Calculated properties

According to vdW-DF3-opt2, In4CdPd (P4/mmm) has a ΔHf of -0.16 eV atom⁻¹.